Computed values

When the gas-phase ligand exchange NiCp(NO) + AlCl3 → NiCl(NO) + AlCpCl2 is calculated with transition-state theory with Eckart tunneling on PBE0-D3(BJ)//ωB97X-D3(BJ) (remark: not checked against measurements; in ωB97M-V at 300 °C it's limited by the products' separation, so only an upper bound; spin-contaminated; one step's saddle wasn't found in DFT; overstated, as the saddle lies below the reactants), the log10 of the high-pressure-limit rate constant (cm³ molecule⁻¹ s⁻¹) at 100 °C is -19.9, the log10 of the high-pressure-limit rate constant (cm³ molecule⁻¹ s⁻¹) at 200 °C is -17.4, the log10 of the high-pressure-limit rate constant (cm³ molecule⁻¹ s⁻¹) at 300 °C is -15.8 and the log10 of the high-pressure-limit rate constant (cm³ molecule⁻¹ s⁻¹) at 400 °C is -14.6.
We ran transition-state theory with Eckart tunneling on r²SCAN-D4//ωB97X-D3(BJ) on the gas-phase silylation YCp3 + SiH4 → Y(SiH3)Cp2 + CpH (remark: not checked against measurements) and found that its log10 of the high-pressure-limit rate constant (cm³ molecule⁻¹ s⁻¹) at 100 °C is -28.3, its log10 of the high-pressure-limit rate constant (cm³ molecule⁻¹ s⁻¹) at 200 °C is -24.3, its log10 of the high-pressure-limit rate constant (cm³ molecule⁻¹ s⁻¹) at 300 °C is -22.2 and its log10 of the high-pressure-limit rate constant (cm³ molecule⁻¹ s⁻¹) at 400 °C is -20.8.
We ran transition-state theory with Eckart tunneling on ωB97M-V//ωB97X-D3(BJ) on the gas-phase reaction TaF5 + PH3 → Ta(PH2)F4 + HF (remark: this method missed its lab check on rates) and found that its log10 of the high-pressure-limit rate constant (cm³ molecule⁻¹ s⁻¹) at 100 °C is -30.5, its log10 of the high-pressure-limit rate constant (cm³ molecule⁻¹ s⁻¹) at 200 °C is -26.8, its log10 of the high-pressure-limit rate constant (cm³ molecule⁻¹ s⁻¹) at 300 °C is -24.4 and its log10 of the high-pressure-limit rate constant (cm³ molecule⁻¹ s⁻¹) at 400 °C is -22.6.
We ran transition-state theory with Eckart tunneling on r²SCAN-D4//ωB97X-D3(BJ) on the exchange reaction TaH3I2(g) + SiH4(g) → TaH4I(g) + SiH3I(g) (remark: not checked against measurements) and found that its log10 of the high-pressure-limit rate constant (cm³ molecule⁻¹ s⁻¹) at 100 °C is -25.9, its log10 of the high-pressure-limit rate constant (cm³ molecule⁻¹ s⁻¹) at 200 °C is -22.2, its log10 of the high-pressure-limit rate constant (cm³ molecule⁻¹ s⁻¹) at 300 °C is -19.9 and its log10 of the high-pressure-limit rate constant (cm³ molecule⁻¹ s⁻¹) at 400 °C is -18.8.
We ran transition-state theory with Eckart tunneling on PW6B95-D3(BJ)//ωB97X-D3(BJ) on the gas-phase ligand exchange Co(acac)2 + Si2H6 → CoH(acac) + CH3C(O)CHC(CH3)OSiH2SiH3 (acac: acetylacetonate) (remark: not checked against measurements) and found that its log10 of the high-pressure-limit rate constant (cm³ molecule⁻¹ s⁻¹) at 100 °C is -29.3, its log10 of the high-pressure-limit rate constant (cm³ molecule⁻¹ s⁻¹) at 200 °C is -24.6, its log10 of the high-pressure-limit rate constant (cm³ molecule⁻¹ s⁻¹) at 300 °C is -21.7 and its log10 of the high-pressure-limit rate constant (cm³ molecule⁻¹ s⁻¹) at 400 °C is -20.4.
We ran transition-state theory with Eckart tunneling on CCSD(T)//ωB97X-D3(BJ) on the gas-phase reaction Al(CH3)3 + CH3SH → Al(CH3S)(CH3)2 + CH4 (remark: the same calculation in ωB97M-V missed its lab check on rates) and found that its log10 of the high-pressure-limit rate constant (cm³ molecule⁻¹ s⁻¹) at 100 °C is -17.2, its log10 of the high-pressure-limit rate constant (cm³ molecule⁻¹ s⁻¹) at 200 °C is -16.6, its log10 of the high-pressure-limit rate constant (cm³ molecule⁻¹ s⁻¹) at 300 °C is -16.1 and its log10 of the high-pressure-limit rate constant (cm³ molecule⁻¹ s⁻¹) at 400 °C is -15.7.
We ran transition-state theory with Eckart tunneling on PW6B95-D3(BJ)//ωB97X-D3(BJ) (ωB97X-V for some structures) on WF6 + GeH2 → W(GeH2F)F5 (insertion, gas phase) (remark: the same calculation in ωB97M-V missed its lab check on rates; may be far slower at low pressure) and found that its log10 of the high-pressure-limit rate constant (cm³ molecule⁻¹ s⁻¹) at 100 °C is -14.7, its log10 of the high-pressure-limit rate constant (cm³ molecule⁻¹ s⁻¹) at 200 °C is -14.2, its log10 of the high-pressure-limit rate constant (cm³ molecule⁻¹ s⁻¹) at 300 °C is -13.9 and its log10 of the high-pressure-limit rate constant (cm³ molecule⁻¹ s⁻¹) at 400 °C is -13.7.
We ran transition-state theory with Eckart tunneling on PBE0-D3(BJ)//ωB97X-D3(BJ) on the exchange reaction B(CH3)3(g) + GeH4(g) → BH(CH3)2(g) + GeH3CH3(g) (remark: not checked against measurements) and found that its log10 of the high-pressure-limit rate constant (cm³ molecule⁻¹ s⁻¹) at 100 °C is -32.6, its log10 of the high-pressure-limit rate constant (cm³ molecule⁻¹ s⁻¹) at 200 °C is -28.6, its log10 of the high-pressure-limit rate constant (cm³ molecule⁻¹ s⁻¹) at 300 °C is -26.0 and its log10 of the high-pressure-limit rate constant (cm³ molecule⁻¹ s⁻¹) at 400 °C is -24.1.
When the gas-phase oxidative addition Mo(EtCp)2 + CH4 → MoH(EtCp)2(CH3) is calculated with transition-state theory with Eckart tunneling on PBE0-D3(BJ)//ωB97X-D3(BJ) (remark: the same calculation in ωB97M-V missed its lab check on rates; needs a change of spin, so may be far slower; another path, which needs no crossing of spins, may set the rate; may be far slower at low pressure), the log10 of the singlet-channel high-pressure limiting rate coefficient in cm³ molecule⁻¹ s⁻¹ at 100 °C is -22.6, the log10 of the singlet-channel high-pressure limiting rate coefficient in cm³ molecule⁻¹ s⁻¹ at 200 °C is -20.9, the log10 of the singlet-channel high-pressure limiting rate coefficient in cm³ molecule⁻¹ s⁻¹ at 300 °C is -19.7 and the log10 of the singlet-channel high-pressure limiting rate coefficient in cm³ molecule⁻¹ s⁻¹ at 400 °C is -18.8.
When the exchange reaction AlF3(g) + BBr3(g) → AlBrF2(g) + BBr2F(g) is calculated with transition-state theory with Eckart tunneling on CCSD(T)//ωB97X-D3(BJ) (remark: not checked against measurements; in ωB97M-V at 300 °C it's limited by collisions, so only an upper bound; overstated, as the saddle lies below the reactants; its basis overbinds saddles with such heavy atoms, so the barrier is probably too low), the log10 of the high-pressure-limit rate constant (cm³ molecule⁻¹ s⁻¹) at 100 °C is -9.6, the log10 of the high-pressure-limit rate constant (cm³ molecule⁻¹ s⁻¹) at 200 °C is -9.5, the log10 of the high-pressure-limit rate constant (cm³ molecule⁻¹ s⁻¹) at 300 °C is -9.5 and the log10 of the high-pressure-limit rate constant (cm³ molecule⁻¹ s⁻¹) at 400 °C is -9.8.
We ran transition-state theory with Eckart tunneling on ωB97M-V//ωB97X-D3(BJ) on the gas-phase reaction Ta(CH3)3Cl2 + CH3SH → Ta(CH3S)(CH3)2Cl2 + CH4 (remark: this method missed its lab check on rates) and found that its log10 of the high-pressure-limit rate constant (cm³ molecule⁻¹ s⁻¹) at 100 °C is -24.5, its log10 of the high-pressure-limit rate constant (cm³ molecule⁻¹ s⁻¹) at 200 °C is -22.6, its log10 of the high-pressure-limit rate constant (cm³ molecule⁻¹ s⁻¹) at 300 °C is -21.3 and its log10 of the high-pressure-limit rate constant (cm³ molecule⁻¹ s⁻¹) at 400 °C is -20.3.
When the vapor-phase oxidative addition (OA) step IrH(PF3)3 + NH3 → IrH2(NH2)(PF3)3 is calculated with transition-state theory with Eckart tunneling on PW6B95-D3(BJ)//ωB97X-D3(BJ) (remark: the same calculation in ωB97M-V missed its lab check on rates; in ωB97M-V at 300 °C it's limited by the product's own Gibbs energy, so only an upper bound; a species has a lower, rearranged form; needs a change of spin, so may be far slower; may be far slower at low pressure; strong spin-orbit coupling is left out; the path may end in a higher isomer of the product; a species is a high-lying triplet, not what would really form), the log10 of the singlet-channel high-pressure limiting rate coefficient in cm³ molecule⁻¹ s⁻¹ at 100 °C is -46.5, the log10 of the singlet-channel high-pressure limiting rate coefficient in cm³ molecule⁻¹ s⁻¹ at 200 °C is -39.4, the log10 of the singlet-channel high-pressure limiting rate coefficient in cm³ molecule⁻¹ s⁻¹ at 300 °C is -34.7 and the log10 of the singlet-channel high-pressure limiting rate coefficient in cm³ molecule⁻¹ s⁻¹ at 400 °C is -31.3.
When the gas-phase abstraction ZrCl4 + GeH3 → ZrCl3 + GeH3Cl is calculated with transition-state theory with Eckart tunneling on PBE0-D3(BJ)//ωB97X-D3(BJ) (remark: not checked against measurements), the log10 of the high-pressure-limit rate constant (cm³ molecule⁻¹ s⁻¹) at 100 °C is -19.1, the log10 of the high-pressure-limit rate constant (cm³ molecule⁻¹ s⁻¹) at 200 °C is -17.8, the log10 of the high-pressure-limit rate constant (cm³ molecule⁻¹ s⁻¹) at 300 °C is -16.9 and the log10 of the high-pressure-limit rate constant (cm³ molecule⁻¹ s⁻¹) at 400 °C is -16.3.
When the gas-phase protolysis Pt(CH3)2CpCl + HCl → Pt(CH3)CpCl2 + CH4 is calculated with transition-state theory with Eckart tunneling on ωB97M-V//ωB97X-D3(BJ) (remark: this method missed its lab check on rates), the log10 of the high-pressure-limit rate constant (cm³ molecule⁻¹ s⁻¹) at 100 °C is -32.5, the log10 of the high-pressure-limit rate constant (cm³ molecule⁻¹ s⁻¹) at 200 °C is -28.4, the log10 of the high-pressure-limit rate constant (cm³ molecule⁻¹ s⁻¹) at 300 °C is -25.8 and the log10 of the high-pressure-limit rate constant (cm³ molecule⁻¹ s⁻¹) at 400 °C is -23.9.
We ran transition-state theory with Eckart tunneling on ωB97M-V//ωB97X-D3(BJ) on the gas-phase ligand exchange Ir(EtCp)(CO)2 + AlH3 → IrH(CO)2 + AlH2(EtCp) (remark: not checked against measurements; in ωB97M-V at 300 °C it's limited by the products' separation, so only an upper bound; one step's saddle wasn't found in DFT) and found that its log10 of the high-pressure-limit rate constant (cm³ molecule⁻¹ s⁻¹) at 100 °C is -23.6, its log10 of the high-pressure-limit rate constant (cm³ molecule⁻¹ s⁻¹) at 200 °C is -20.0, its log10 of the high-pressure-limit rate constant (cm³ molecule⁻¹ s⁻¹) at 300 °C is -17.8 and its log10 of the high-pressure-limit rate constant (cm³ molecule⁻¹ s⁻¹) at 400 °C is -16.9.
When the gas-phase oxidative addition IrH(PF3)3 + CH4 → IrH2(CH3)(PF3)3 is calculated with transition-state theory with Eckart tunneling on ωB97M-V//ωB97X-D3(BJ) (remark: this method missed its lab check on rates; may be far slower at low pressure), the log10 of the high-pressure-limit rate constant (cm³ molecule⁻¹ s⁻¹) at 100 °C is -20.1, the log10 of the high-pressure-limit rate constant (cm³ molecule⁻¹ s⁻¹) at 200 °C is -18.7, the log10 of the high-pressure-limit rate constant (cm³ molecule⁻¹ s⁻¹) at 300 °C is -17.7 and the log10 of the high-pressure-limit rate constant (cm³ molecule⁻¹ s⁻¹) at 400 °C is -17.0.